DFT-HSE06 predicts that a 2D sheet of MoSe2 has a calculated Eg^dir of 1.904 eV.